Simulation summary

crystal, space group, case, theory, remark, result
"NH2/NH-terminated β-Si3N4(0001) (6.0 NH2/nm², 6.0 NH/nm²)", -, "etch step (*N)2SiF2 + CHF3(g) → (*N)SiF3 + *N(CHF2) (CHF3 breaking the Si-N back bond; once the site has reacted with 1 HF; the site also has a dative bond to *NH2), cell area 1.50 nm²", HSE06-D3(BJ)//r2SCAN+rVV10, r2SCAN+rVV10 missed its lab check on barriers, activation barrier (from the adsorbed state) 3.52 eV; transition-state energy (relative to the separated reactants) 3.10 eV; reverse barrier 2.75 eV
HfO4Zr, Pc, "(W_Hf–Y_Hf) defect complex, polar orthorhombic phase, Hf and Zr in alternate (001) planes, charge -1, spin 1, about C1 symmetry, nucleus: W with 7 O at 2.03 to 2.29 Å, part of the defect and with the most spin", DD-PBE0 on HSE06 geometries, "transition-metal guests' couplings missed their lab check; much of the isotropic part may be the PAW potential's error; the PAW potential made test molecules' isotropic parts too large; the orbital term is left out, and may be large; the isotropic part lacks core polarization", isotropic ¹⁸³W hyperfine coupling a -195 MHz
Ni(CH2CHCH2)Cp adsorbed on Al/Ni-terminated NiAl(110) precovered with 22.4 Ni per nm², -, supercell area of 0.94 nm², rev-vdW-DF2, this method missed its lab check on clean surfaces; it binds differently on the clean surface, change in adsorption energy from the clean surface (positive if weaker) -2.55 eV
gas-phase conversion of SiF4 to SiBrF3 via protonolysis by HBr with release of HF, -, -, ωB97X-D3(BJ), -, reaction entropy at 298 K and 1 bar 10.6 J/(mol K); zero-point contribution to the reaction enthalpy 3.5 kJ/mol
N_O defect near the interface between amorphous Al2O3 and the amorphous InGaZn4O7 beneath it, -, "a-InGaZn4O7 side, 6.4 Å from interface 1, local coordination 1 Ga + 1 In + 2 Zn", DFT (r2SCAN), one site in one model; a metastable level in HSE06; the glass itself may hold the carrier; a nearby site is lower; a lower state of another sort isn't counted; includes a wider rearrangement of the stack; not converged with the cell's size; the same calculation in HSE06 missed its lab check, transition level above valence band of amorphous InGaZn4O7 (+5/+4) 0.56 eV; transition level above valence band of amorphous InGaZn4O7 (+5/+3) 0.27 eV
reaction Rh(MeCp)(chd)* → Rh(cyclo[C(CH2)CHCHCHCH])(chd)* + H* on Rh(100), -, "chd: 1,3-cyclohexadiene", harmonic transition-state theory on rev-vdW-DF2, this method missed its lab check on barriers, log10 of the reaction probability per collision from the gas (300 °C) 0.0
a-InGaO (In:Ga = 1:1), -, "O atom (bonded to 2 In and 2 Ga at 1.86 to 2.44 Å), defect-free, melt-quenched sample 7", r2SCAN with semicore states, such values missed their lab check; a learned potential made the glass, quadrupole coupling C_Q of ¹⁷O -2.87 MHz
"hydroxylated monoclinic HfO2(-111), with 2.3 terminal OH and 2.3 bridging OH per nm²", -, "surface O atom (bonded to 2 Hf, and to Zn of the adsorbate; 0.6 Å below the adsorbate-free surface's top heavy atom) beside the adsorbed product of the step O-H* + O-ZnEt* → (O)2Zn* + C2H6 (earlier: ZnEt2 binds at O-H and loses Et as C2H6), coverage 0.76 per nm²", r2SCAN ΔSCF on r2SCAN+rVV10 geometries, "its lab check passed, but had no case like this; the product may have lower forms", "core-level O 1s binding energy (from the vacuum level of the adsorbate-free surface, calibrated to one measured line) 535.66 eV; core-level O 1s binding-energy shift (relative to the substrate's own line) 0.46 eV; initial-state part of the O 1s shift (relative to the substrate's own line) 0.29 eV; final-state (screening) part of the O 1s shift (relative to the substrate's own line) 0.17 eV"
C diffusion along the Σ13 (431)[-111] symmetric tilt grain boundary in bcc Mo, -, -, RPBE, the same calculation in r2SCAN missed its lab check, "activation energy including any defect formation (along [-111]) 0.65 eV; activation energy including any defect formation (along [2-57]) 1.55 eV; activation energy in the easiest direction minus the bulk's -0.59 eV; activation energy in the easiest direction minus the bulk's, plus the segregation energy -2.17 eV"
hexagonal Si2Ta, P6222, "H bound to the Si vacancy, 2 Ta and 2 Si around the H atom, energy to form the vacancy counted, H2 gas as the H source, removed Si placed in a pure Si reservoir", r2SCAN+rVV10 on rescaled r2SCAN geometries, not checked against measurements, solution energy (without zero-point energy) 2.06 eV; solution energy (with zero-point energy from r2SCAN) 2.09 eV
hydrogenated amorphous silicon carbide (SiC:H) with 42% H (modelled as Si40C44H60), -, "reaction Si-C + HBr → Si-Br + H-C of one molecule with one Si-C bond, at one 1.9 Å bond picked for a low transition state, with the attacked Si bonded to 4 C, and the leaving C to 4 Si at angles of 84°, 104° and 136° to the bond", rev-vdW-DF2 on r2SCAN+rVV10 geometries, the same calculation in r2SCAN+rVV10 missed its lab check on reaction energies; the glass is a bond-switching model, "reaction energy (from the free gas and the empty glass, negative if favourable) 0.32 eV"
SiH2Cl adsorbed on Si-terminated MnP-type RhSi(011) (axes b < a < c) precovered with 4.4 PF3 per nm², -, supercell area of 1.58 nm², r2SCAN+rVV10//rev-vdW-DF2, the same calculation in rev-vdW-DF2 missed its lab check on clean surfaces; an adsorbed state may be short-lived, change in adsorption energy from the clean surface (positive if weaker) 0.82 eV